First-principles data

When Ru6Cu2IrCo6 (Cm) is calculated with DFT (PBEsol) (remark: not the ground state), the mean interatomic distance between iridium and its 12 nearest neighbouring atoms is 2.591 Å and the mean interatomic distance between copper and its 12 nearest neighbouring atoms is 2.597 Å.